First-principles data

PBE+U gives orthorhombic CsNiRhF6 (Imma) an energy of formation of -2.4 eV per atom.

PET-OMat-S (machine-learned potential) predicts that monoclinic Pt3NiGe2Si2 (Pm) (uniaxial [001] strain of -2.4%) has an energy relative to the unstrained cell of 3.449 meV/atom and a uniaxial stress, positive in tension of -3.072 GPa.

DFT-r2SCAN gives trigonal AuCuSnBi (P3m1) a volume of 22 Å³ per atom.

DFT-HSE06 predicts that rhombohedral AlYSc2O6 (R32) has a calculated smallest direct gap of 5.033 eV.

PBE0 gives zinc-blende ZnSe (F-43m) (+1% biaxial strain in the (111) plane) a calculated band gap of 2.5 eV. Measurements on unstrained ZnSe (F-43m) find a band gap of 2.58 eV (298 K, direct).

r²SCAN+D4 predicts that fluorite-type AuAl2 has a bulk modulus of 123 GPa.

PET-OMat-S (machine-learned potential) gives tetragonal TaRuCu2 (P4/mmm) an energy of formation of 0.0 eV per atom.

SevenNet-l3i5+D3(BJ) (machine-learned potential) predicts that triclinic In2GaAlP4 (P1) (P1 ordered phase, 50% dissimilar pairs) has an energy relative to the Cm order with 46% unlike pairs of -10.31 meV/atom.